intermetallic SrCu₆Sn₂ (P4/mmm, #123) by r2SCAN => states at Fermi level with spin-orbit coupling 0.30 per eV per atom